| formula | symmetry | functional | lightness (L*) | CIELAB a* | color parameter b* | chroma C* |
|---|---|---|---|---|---|---|
| Pd4LaBa5 | C2/m, no. 12 | r²SCAN | 71 | 1 | 6 | 6 |
| RuCePO | P4/nmm, no. 129 | r²SCAN | 68 | 4 | 4 | 6 |
| LaCrAs2 | R-3m | r²SCAN | 73 | 2 | 2 | 2 |
| Ni4Ga3Al | R3 | r²SCAN | 78 | -2 | 4 | 4 |
| La4GeAs2Se | P2/m | r2SCAN+rVV10 | 62 | 3 | -3 | 4 |
| InRu3Y4 | P4/mmm, no. 123 | r²SCAN | 73 | 5 | 3 | 5 |
| Sc5ZrRu4 | P4/mmm | r²SCAN | 73 | -5 | 3 | 5 |
| La6Si2Te3Se | C2/m, no. 12 | r2SCAN+rVV10 | 61 | -1 | -2 | 2 |
| Sn6Pd4Ca | I-42m, no. 121 | r²SCAN | 80 | 1 | 0.00 | 1 |
| Ga6CuMg2 | C2/m, no. 12 | r²SCAN | 91 | 0.00 | 0.00 | 1 |
| Pd7MnP2 | I4/mmm, no. 139 | r²SCAN | 79 | 1 | 3 | 4 |
| Ga2ZnMgLa | I-4m2, no. 119 | r²SCAN | 78 | 2 | -1 | 2 |
| ScAgInSn | Pmmm | r²SCAN | 83 | -1 | 7 | 7 |
| AlZn2Rh | I-4m2, no. 119 | r²SCAN | 71 | 3 | -2 | 4 |
| HgGeSe | P21/m | r2SCAN+rVV10 | 77 | -2 | -1 | 2 |
| PdCa6Sr2 | Fm-3m, no. 225 | r²SCAN | 88 | -3 | 11 | 11 |